Mo2 Ta1 W1 (Cmm2)
functional: PW91
remark: doubtful: it includes the strain energy of another functional's geometry
E_f: -0.07 eV atom⁻¹

O4 Ru1 Ti1 (P-421m)
functional: GGA-PBE
E_f: -2.00 eV atom⁻¹

B1 zinc oxide
functional: GGA-PBE
E_f: -1.27 eV atom⁻¹
observed: ZnO (P63mc): formation enthalpy -348.28 kJ/mol (298.15 K)

Ti2TaCo9 (P4/mmm)
functional: SCAN
E_f: -0.15 eV atom⁻¹

Al2 As1 Ga3 Sb4 (Imm2)
functional: PBEsol+D3
E_f: -0.14 eV atom⁻¹

Hf3 S2 Se2 Te2 (C2/m)
functional: PET-OMAD-S (machine-learned potential)
remark: doubtful: it includes the strain energy of another functional's geometry
E_f: -1.24 eV atom⁻¹

C3 Si5 (R3m)
functional: WC
remark: doubtful: it includes the strain energy of another functional's geometry
E_f: 0.20 eV atom⁻¹

Ge3 S1 Se1 Te1 (P3m1)
functional: GGA-PBEsol
E_f: -0.20 eV atom⁻¹